Simulation summary

Formula, Space group, Theory, Result
CaMg₂, No. 194, r2SCAN, plasma frequency 4.22 eV; rms Fermi velocity 5.89 ×10⁵ m/s; resistivity times mean free path 17.3 ×10⁻¹⁶ Ω m²; lowest plasma frequency 4.13 eV; highest plasma frequency 4.39 eV; resistivity times mean free path along best axis 16.3 ×10⁻¹⁶ Ω m²
La3Ge2Si2, C2/m, r2SCAN, energy of formation -0.9 eV per atom